Simulation summary

crystal & symmetry & functional & result \\
\hline
Zr7Sn16TcO47F & Cm & r²SCAN & bulk modulus 196 GPa \\
Lu$_{6}$Mg$_{5}$Ge$_{5}$O$_{24}$ & I$\bar{4}$2d & r²SCAN & density 6.98 g/cm³; energy above competing phases 6 meV/atom; cohesive energy 5.99 eV/atom \\
In$_{2}$Ti$_{8}$N$_{7}$ & P$\bar{6}$m2 & LDA & formation energy -1.77 eV/atom \\
NaCu$_{6}$Rh$_{9}$O$_{18}$ & C2/m & r²SCAN & elongation of the equilibrium shape 1.02; flatness of the equilibrium shape 3.48; share of the equilibrium shape on its main form of face 64 %; mean surface energy of the equilibrium shape 0.63 J/m²; formation energy of a 5 nm particle -0.788 eV per atom; sphericity of the equilibrium shape 0.69 \\